{"formula": "Ru2PtNi", "sg": "Cmmm", "case": "(100) biaxial strain, ε = +2.4%", "xc": "DFT (r2SCAN)", "N(E) within ~0.2 eV of EF [states/eV per atom]": 1.462, "average Fermi velocity [10⁵ m/s]": 3.573, "intraband plasma frequency ωp (isotropic average) [eV]": 7.492, "⟨ρλ⟩ (orientational average) [10⁻¹⁶ Ω m²]": 4.332, "E_strained − E_unstrained [meV per atom]": 20.20, "mean in-plane normal stress in the tension-positive convention [GPa]": 9.924}
{"formula": "Ti2PdNi3Al2", "sg": "P-4m2", "xc": "HSEsol+SOC", "N(E) within ~0.2 eV of EF [states/eV per atom]": 0.573}
{"formula": "PdNb2S4Se2", "sg": "C2/m", "case": "uniaxially strained by +0.5% along [010]", "xc": "HSE06+D3(BJ)", "N(E) within ~0.2 eV of EF [states/eV per atom]": 0.138, "E_strained − E_unstrained [meV per atom]": 0.241, "longitudinal stress in uniaxial tension (+) or compression (−) [GPa]": 0.764}
{"formula": "Mg3AuCu2", "sg": "P-3m1", "xc": "hybrid DFT (HSE06)", "N(E) within ~0.2 eV of EF [states/eV per atom]": 0.244}
{"formula": "Ru2NiAl3", "sg": "P-3m1", "case": "(0001) biaxial strain, ε = +4.5%", "xc": "rSCAN", "N(E) within ~0.2 eV of EF [states/eV per atom]": 0.238}
{"formula": "IrAgCu2Al4", "sg": "Cmm2", "case": "on the lattice of IrCoCu2Al4", "xc": "DFT-PBEsol", "N(E) within ~0.2 eV of EF [states/eV per atom]": 0.287}
{"formula": "PdIn2SnBi", "sg": "P3m1", "xc": "LDA (VWN)", "N(E) within ~0.2 eV of EF [states/eV per atom]": 0.469}
{"formula": "AgIn2Ga", "sg": "Cm", "xc": "HISS", "remark": "doubtful", "N(E) within ~0.2 eV of EF [states/eV per atom]": 0.274, "average Fermi velocity [10⁵ m/s]": 11.76}
{"formula": "MgRuGa", "sg": "Pmmm", "case": "(100) biaxial strain, ε = +1.6%", "xc": "DFT (r2SCAN)", "N(E) within ~0.2 eV of EF [states/eV per atom]": 0.640, "average Fermi velocity [10⁵ m/s]": 4.350, "E_strained − E_unstrained [meV per atom]": 4.336, "mean in-plane normal stress in the tension-positive convention [GPa]": 1.950}
{"formula": "Nb2Ni", "sg": "I4/mcm", "xc": "HSE12", "N(E) within ~0.2 eV of EF [states/eV per atom]": 0.773, "modulus of rigidity (Hill average) [GPa]": 57.00, "Young's modulus (Voigt–Reuss–Hill average) [GPa]": 157.1, "elastic stiffness constant C11 [GPa]": 293.3, "elastic stiffness constant C12 [GPa]": 212.2, "elastic stiffness constant C13 [GPa]": 138.8}
{"formula": "AlCu", "sg": "P6/mmm", "case": "uniaxially strained by +2.4% along [1-100]", "xc": "DFT (r2SCAN)", "N(E) within ~0.2 eV of EF [states/eV per atom]": 0.284, "longitudinal stress in uniaxial tension (+) or compression (−) [GPa]": 3.253}
{"formula": "La2AlTe", "sg": "P4/mmm", "xc": "hybrid DFT (HSE06)", "N(E) within ~0.2 eV of EF [states/eV per atom]": 0.692, "average Fermi velocity [10⁵ m/s]": 3.376, "elastic stiffness constant C11 [GPa]": 62.15, "elastic stiffness constant C12 [GPa]": 77.97, "elastic stiffness constant C13 [GPa]": 12.28, "elastic stiffness constant C33 [GPa]": 128.0}